We ran DD-PBE0 on HSE06 geometries on the vacancy–hydrogen complex (V_Zn–H_i) in wurtzite zinc(II) oxide (P6_3mc) (charge 0, spin 1/2, about C1 symmetry, nucleus: Zn with 4 O at 1.93 to 2.01 Å, 2.01 Å from the atom with the most spin) and found that its quadrupole coupling eQVzz/h of ⁶⁷Zn is 17.4 MHz and its net spin on the atom (in its Voronoi cell) is 0.009 electrons.
We ran PBEsol on HSE06 geometries on an iridium-on-gallium substitution in indium gallium zinc oxide (InGaZnO4) (P2/m) (Ga and Zn ordered in rows, charge +3, spin 1/2, about Cs symmetry, nucleus: Zn with 4 O at 1.92 to 2.22 Å, 3.46 Å from the atom with the most spin, mean of 2 alike) and found that its quadrupole coupling eQVzz/h of ⁶⁷Zn is 36.7 MHz and its net spin on the atom (in its Voronoi cell) is 0.000 electrons.